freestanding (010)-oriented ZrO2 thin film 4 cation layers thick, cut from the ferroelectric orthorhombic Pca2_1 phase, polar axis c, with 2 × (O replaced by 2 F) on each face per 27 Å² cell by r2SCAN+rVV10 (remark: not checked against measurements; it may have no barrier to the lower form; only metastable) => cation Bader charge averaged over cation layer 1 (layer 1 at the face with the higher vacuum level) 2.75 e, cation Bader charge averaged over cation layer 2 (layer 1 at the face with the higher vacuum level) 2.68 e, cation Bader charge averaged over cation layer 3 (layer 1 at the face with the higher vacuum level) 2.69 e, cation Bader charge averaged over cation layer 4 (layer 1 at the face with the higher vacuum level) 2.78 e